{"formula": "glassy Sn–Zn–W–O (25.9 at.% Sn, 4.4 at.% Zn, 3.4 at.% W and 66.3 at.% O)", "xc": "r2SCAN+rVV10", "remark": "a learned potential made the glass; this method failed its lab check; its conductivities tend to be low", "Allen-Feldman thermal conductivity at 300 K [W/(m K)]": 0.726, "thermal diffusivity at 300 K [mm²/s]": 0.303}
{"formula": "glassy Sn–Ge–Zn–O (21.7 at.% Sn, 9.3 at.% Ge, 3.4 at.% Zn and 65.5 at.% O)", "xc": "r2SCAN+rVV10", "remark": "a learned potential made the glass; this method failed its lab check; its conductivities tend to be low", "Allen-Feldman thermal conductivity at 300 K [W/(m K)]": 0.749, "thermal diffusivity at 300 K [mm²/s]": 0.306}
{"formula": "glassy BC:H (25 at.% B, 43 at.% C and 32 at.% H, 2.374 g/cm3)", "xc": "r2SCAN+rVV10", "remark": "a learned potential made the glass; the glass is under strong stress; this method failed its lab check; its conductivities tend to be low", "Allen-Feldman thermal conductivity at 300 K [W/(m K)]": 1.58, "thermal diffusivity at 300 K [mm²/s]": 0.688}
{"formula": "glassy GeAsTe (atomic ratio Ge:As:Te = 24:30:46)", "xc": "r2SCAN+rVV10", "remark": "a learned potential made the glass; this method failed its lab check; its conductivities tend to be low", "Allen-Feldman thermal conductivity at 300 K [W/(m K)]": 0.132, "thermal diffusivity at 300 K [mm²/s]": 0.105}
{"formula": "amorphous Ge30Te43Se27", "xc": "r2SCAN+rVV10", "remark": "a learned potential made the glass; this method failed its lab check; its conductivities tend to be low", "Allen-Feldman thermal conductivity at 300 K [W/(m K)]": 0.130, "thermal diffusivity at 300 K [mm²/s]": 0.107}
{"formula": "glassy Si–Mg–Al–O (22.9 at.% Si, 10.5 at.% Mg, 4.1 at.% Al and 62.5 at.% O)", "xc": "r2SCAN+rVV10", "remark": "a learned potential made the glass; this method failed its lab check; its conductivities tend to be low", "Allen-Feldman thermal conductivity at 300 K [W/(m K)]": 0.991, "thermal diffusivity at 300 K [mm²/s]": 0.488}
{"formula": "glassy In–Mg–O (33.7 at.% In, 7.9 at.% Mg and 58.4 at.% O)", "xc": "r2SCAN+rVV10", "remark": "a learned potential made the glass; this method failed its lab check; its conductivities tend to be low", "Allen-Feldman thermal conductivity at 300 K [W/(m K)]": 0.803, "thermal diffusivity at 300 K [mm²/s]": 0.318}
{"formula": "glassy Hf–Al–Si–Ti–O (20 at.% Hf, 10.9 at.% Al, 2.1 at.% Si, 2.1 at.% Ti and 64.9 at.% O)", "xc": "r2SCAN+rVV10", "remark": "a learned potential made the glass; this method failed its lab check; its conductivities tend to be low", "Allen-Feldman thermal conductivity at 300 K [W/(m K)]": 0.856, "thermal diffusivity at 300 K [mm²/s]": 0.341}
{"formula": "amorphous As10Ge6Te76Se8", "xc": "r2SCAN+rVV10", "remark": "a learned potential made the glass; this method failed its lab check; its conductivities tend to be low", "Allen-Feldman thermal conductivity at 300 K [W/(m K)]": 0.137, "thermal diffusivity at 300 K [mm²/s]": 0.119}
{"formula": "amorphous Si35Sr24Ti22Al19 oxide", "xc": "r2SCAN+rVV10", "remark": "a learned potential made the glass; this method failed its lab check; its conductivities tend to be low", "Allen-Feldman thermal conductivity at 300 K [W/(m K)]": 0.763, "thermal diffusivity at 300 K [mm²/s]": 0.376}
{"formula": "glassy Si–Ti–O (26.3 at.% Si, 7 at.% Ti and 66.7 at.% O)", "xc": "r2SCAN+rVV10", "remark": "a learned potential made the glass; the cells have voids; this method failed its lab check; its conductivities tend to be low", "Allen-Feldman thermal conductivity at 300 K [W/(m K)]": 0.889, "thermal diffusivity at 300 K [mm²/s]": 0.515}
{"formula": "amorphous Al57Ti29Hf14 oxide", "xc": "r2SCAN+rVV10", "remark": "a learned potential made the glass; this method failed its lab check; its conductivities tend to be low", "Allen-Feldman thermal conductivity at 300 K [W/(m K)]": 1.20, "thermal diffusivity at 300 K [mm²/s]": 0.462}
{"formula": "glassy Hf–Sr–Si–Zr–O (18.5 at.% Hf, 6.8 at.% Sr, 6.4 at.% Si, 3.9 at.% Zr and 64.4 at.% O)", "xc": "r2SCAN+rVV10", "remark": "a learned potential made the glass; this method failed its lab check; its conductivities tend to be low", "Allen-Feldman thermal conductivity at 300 K [W/(m K)]": 0.666, "thermal diffusivity at 300 K [mm²/s]": 0.296}
{"formula": "glassy Si–Al–O–N (29.3 at.% Si, 12.6 at.% Al, 19.2 at.% O and 38.9 at.% N)", "xc": "r2SCAN+rVV10", "remark": "a learned potential made the glass; this method failed its lab check; its conductivities tend to be low", "Allen-Feldman thermal conductivity at 300 K [W/(m K)]": 1.33, "thermal diffusivity at 300 K [mm²/s]": 0.631}
{"formula": "glassy Si–Sr–O–N (38 at.% Si, 2.9 at.% Sr, 19.5 at.% O and 39.6 at.% N)", "xc": "r2SCAN+rVV10", "remark": "a learned potential made the glass; this method failed its lab check; its conductivities tend to be low", "Allen-Feldman thermal conductivity at 300 K [W/(m K)]": 1.14, "thermal diffusivity at 300 K [mm²/s]": 0.566}
{"formula": "amorphous Si43N27C21H9 at 2.811 g/cm³", "xc": "r2SCAN+rVV10", "remark": "a learned potential made the glass; this method failed its lab check; its conductivities tend to be low", "Allen-Feldman thermal conductivity at 300 K [W/(m K)]": 1.35, "thermal diffusivity at 300 K [mm²/s]": 0.649}
{"formula": "glassy Hf–Ti–O (28 at.% Hf, 5.3 at.% Ti and 66.7 at.% O)", "xc": "r2SCAN+rVV10", "remark": "a learned potential made the glass; this method failed its lab check; its conductivities tend to be low", "Allen-Feldman thermal conductivity at 300 K [W/(m K)]": 0.874, "thermal diffusivity at 300 K [mm²/s]": 0.337}
{"formula": "amorphous Si71P15Al14 oxide", "xc": "r2SCAN+rVV10", "remark": "a learned potential made the glass; the cells have voids; this method failed its lab check; its conductivities tend to be low", "Allen-Feldman thermal conductivity at 300 K [W/(m K)]": 0.920, "thermal diffusivity at 300 K [mm²/s]": 0.535}
{"formula": "glassy GeSbTe (atomic ratio Ge:Sb:Te = 21:23:56)", "xc": "r2SCAN+rVV10", "remark": "a learned potential made the glass; this method failed its lab check; its conductivities tend to be low", "Allen-Feldman thermal conductivity at 300 K [W/(m K)]": 0.165, "thermal diffusivity at 300 K [mm²/s]": 0.136}
{"formula": "glassy Sn–Ga–Zn–O (26.6 at.% Sn, 4.6 at.% Ga, 4.3 at.% Zn and 64.5 at.% O)", "xc": "r2SCAN+rVV10", "remark": "a learned potential made the glass; this method failed its lab check; its conductivities tend to be low", "Allen-Feldman thermal conductivity at 300 K [W/(m K)]": 0.816, "thermal diffusivity at 300 K [mm²/s]": 0.328}
{"formula": "glassy SnGeSbTe (atomic ratio Sn:Ge:Sb:Te = 15:22:27:36)", "xc": "r2SCAN+rVV10", "remark": "a learned potential made the glass; this method failed its lab check; its conductivities tend to be low", "Allen-Feldman thermal conductivity at 300 K [W/(m K)]": 0.171, "thermal diffusivity at 300 K [mm²/s]": 0.134}
{"formula": "amorphous Sb50As17Se24S9", "xc": "r2SCAN+rVV10", "remark": "a learned potential made the glass; this method failed its lab check; its conductivities tend to be low", "Allen-Feldman thermal conductivity at 300 K [W/(m K)]": 0.169, "thermal diffusivity at 300 K [mm²/s]": 0.125}
{"formula": "glassy GeAsSe (atomic ratio Ge:As:Se = 32:13:55)", "xc": "r2SCAN+rVV10", "remark": "a learned potential made the glass; this method failed its lab check; its conductivities tend to be low", "Allen-Feldman thermal conductivity at 300 K [W/(m K)]": 0.162, "thermal diffusivity at 300 K [mm²/s]": 0.117}
{"formula": "glassy Al–Si–O–N (30.2 at.% Al, 12.9 at.% Si, 28.4 at.% O and 28.4 at.% N)", "xc": "r2SCAN+rVV10", "remark": "a learned potential made the glass; this method failed its lab check; its conductivities tend to be low", "Allen-Feldman thermal conductivity at 300 K [W/(m K)]": 1.41, "thermal diffusivity at 300 K [mm²/s]": 0.617}